{"formula": "low-density amorphous structure of InGaZnO4 at 5.24 grams per cubic centimetre", "case": "O atom (neighbours Zn at 1.91 Å (which has 3 O), Ga at 1.91 Å (3 O), Zn at 1.92 Å (4 O), Zn at 2.11 Å (4 O); 2.74 Å from the defect) at an O vacancy (charge 0; the missing O was bonded to 1 In, 1 Ga and 1 Zn; nearest metals In at 1.4 Å, Ga at 1.4 Å, Zn at 2.6 Å, Zn at 3.4 Å and Zn at 3.5 Å)", "xc": "r2SCAN with a full core hole", "remark": "such values missed their lab check; a learned potential made the glass", "O K-edge XAS onset shift vs. the same atom in the defect-free structure [eV]": -0.44, "shift in the center of gravity of the O K-edge absorption relative to the same atom without the defect [eV]": 0.09}